{"compound": "clean β-Si3N4(0001) surface", "system": "C atom (in CH3; bonded to 3 H, and to Si of the surface; one of 2 alike) of reacted AlMe2(OiPr) (split into Al (on N), 2 × CH3 (on Si) and C3H7O (on Si)), coverage 0.67 per nm²", "method": "r2SCAN ΔSCF on r2SCAN+rVV10 geometries", "remark": "its lab check passed, but had no case like this; the surface is metastable, as it has a lower form; other products may be lower", "EB(C 1s) (adsorbate-free surface E_vac = 0, calibrated to one experimental line) [eV]": 289.50}
{"compound": "α-cristobalite SiO2(101) with 4.9 single silanols per nm²", "system": "C atom (bonded to 3 H and C; one of 6 alike) of intact adsorbed Al(NEt2)3, coverage 0.61 per nm²", "method": "HSE06 ΔSCF on r2SCAN+rVV10 geometries", "remark": "its lab check passed, but had no case like this; at best metastable, as a reacted form is lower", "EB(C 1s) (adsorbate-free surface E_vac = 0, calibrated to one experimental line) [eV]": 289.94}
{"compound": "HfO2(-111) (monoclinic, hydroxylated, 2.3 terminal OH nm⁻² + 2.3 bridging OH nm⁻²)", "system": "C atom (in C12H30N4W; bonded to 3 H and C; 4.7 Å above the adsorbate-free surface's top heavy atom; one of 3 alike) of reacted W(NtBu)2(NMe2)2 (turned into C12H31N4OW (with OH from the slab, on Hf and O)), coverage 0.57 per nm²", "method": "r2SCAN ΔSCF on r2SCAN+rVV10 geometries", "remark": "its lab check passed, but had no case like this; other products may be lower", "EB(C 1s) (adsorbate-free surface E_vac = 0, calibrated to one experimental line) [eV]": 290.06}
{"compound": "hydroxylated α-Al2O3(0001) slab carrying 15.3 bridging OH groups per square nanometer of surface", "system": "C atom (in a molecule with no bond to the surface; bonded to 3 H and N; one of 6 alike) of intact adsorbed SiH(NMe2)3, coverage 0.73 per nm²", "method": "PBEsol ΔSCF on r2SCAN+rVV10 geometries", "remark": "its lab check passed, but had no case like this", "EB(C 1s) (adsorbate-free surface E_vac = 0, calibrated to one experimental line) [eV]": 289.71}